Simulation summary

formula, case, functional, remark, result
InGaZnO4 with an amorphous structure, "O atom (bonded to 1 Ga and 3 Zn; 3.55 Å from the defect) at an O vacancy holding two H (charge +2; as one H on metal and a hydroxyl; the missing O was bonded to 3 In and 1 Ga; nearest metals In at 2.1 Å, In at 2.2 Å, Ga at 2.3 Å, In at 2.4 Å and Ga at 3.4 Å)", LAK on r²SCAN geometries, such values missed their lab check; a learned potential made the glass, ¹⁷O QCC (C_Q) 3.79 MHz
amorphous InGaZnO_x (In/Ga/Zn molar ratio 2/1/2), "O atom (bonded to 4 In and 1 Zn; 3.53 Å from the defect) at an O vacancy holding one H (charge +1; as H on metal; the missing O was bonded to 2 Ga and 1 Zn; nearest metals Ga at 1.8 Å, Zn at 2.1 Å, Ga at 2.3 Å, Zn at 2.9 Å and In at 3.2 Å)", HSE06 on r²SCAN geometries, "such values missed their lab check; a learned potential made the glass; the sign means little, as η is near 1", ¹⁷O QCC (C_Q) 1.83 MHz
amorphous In2O3, "O atom (bonded to 4 In at 2.12 to 2.27 Å), defect-free, quenched sample 1", r²SCAN, such values missed their lab check; a learned potential made the glass, ¹⁷O QCC (C_Q) 2.46 MHz; quadrupolar asymmetry parameter η_Q 0.56
amorphous In-Ga-Zn oxide (In:Ga:Zn = 2:2:1), "O atom (bonded to 3 In; 3.07 Å from the defect) at interstitial H (charge -1; as a hydroxyl; nearest metals Ga at 2.7 Å, Zn at 2.7 Å, In at 2.9 Å, In at 2.9 Å and In at 3.1 Å)", HSE06 on r²SCAN geometries, "such values missed their lab check; a learned potential made the glass; metals trap two of the electrons, and in HSE06 such forms are almost never as stable as charge +1", ¹⁷O QCC (C_Q) 4.18 MHz